First-principles data

* the reaction dmbd* + O* → CH3C(CH)C(CH2)CH3* + OH* on Ru(10-11), dmbd: 2,3-dimethylbutadiene: harmonic transition-state theory on rev-vdW-DF2 (remark: this method missed its lab check on barriers) log10 k_fwd (s⁻¹ per site, unit coverages) at 200 °C 2.1, log10 k_fwd (s⁻¹ per site, unit coverages) at 300 °C 4.1, log10 k_fwd (s⁻¹ per site, unit coverages) at 400 °C 5.6, log10(k_rev/s⁻¹) at 300 °C, per site at unit coverages 4.4